Calculated properties

Calculations on a-SiO2/(Zr,Nb)O_x/a-HfO2 (Zr:Nb = 75:25 in the interlayer) with DFT-r2SCAN (remark: a learned potential made the glass) yield a threshold voltage shift ΔV_th of -0.087 V, an added thickness of 2.82 Å and a relative energy per cation (crystalline oxide = 0) of 0.250 eV.
With DFT-r2SCAN, we obtain for a-SiO2/(Sc,Zr)O_x/a-HfO2 (Sc:Zr = 50:50 in the interlayer) (remark: a learned potential made the glass) a threshold voltage shift ΔV_th of -0.010 V, an added thickness of 2.40 Å and a relative energy per cation (crystalline oxide = 0) of 0.339 eV.
With DFT-r2SCAN, we obtain for amorphous SiO2/HfO2 with an oxide layer of 75% Gd and 25% Ta (remark: a learned potential made the glass) a threshold voltage shift ΔV_th of -0.300 V, an added thickness of 2.84 Å and a relative energy per cation (crystalline oxide = 0) of -0.118 eV.
Calculations on a-SiO2/(Y,Ag)O_x/a-HfO2 (Y:Ag = 75:25 in the interlayer) with DFT-r2SCAN (remark: a learned potential made the glass) yield a threshold voltage shift ΔV_th of -0.725 V, an added thickness of 2.42 Å and a relative energy per cation (crystalline oxide = 0) of 0.018 eV.
Calculations on amorphous SiO2/HfO2 with an oxide layer of 50% Li and 50% Pr with DFT-r2SCAN (remark: a learned potential made the glass) yield a threshold voltage shift ΔV_th of -0.814 V, an added thickness of 1.81 Å and a relative energy per cation (crystalline oxide = 0) of -0.634 eV.
With DFT-r2SCAN, we obtain for a-SiO2/(Ce,La)O_x/a-HfO2 (Ce:La = 50:50 in the interlayer) (remark: a learned potential made the glass) a threshold voltage shift ΔV_th of -0.572 V and an added thickness of 2.98 Å.
Calculations on a-SiO2/(Lu,Zr)O_x/a-HfO2 (Lu:Zr = 75:25 in the interlayer) with DFT-r2SCAN (remark: a learned potential made the glass) yield a threshold voltage shift ΔV_th of -0.255 V, an added thickness of 2.54 Å and a relative energy per cation (crystalline oxide = 0) of 0.210 eV.
Calculations on a-SiO2/(Li,Mo)O_x/a-HfO2 (Li:Mo = 50:50 in the interlayer) with DFT-r2SCAN (remark: a learned potential made the glass) yield a threshold voltage shift ΔV_th of -0.752 V, an added thickness of 2.74 Å and a relative energy per cation (crystalline oxide = 0) of -0.482 eV.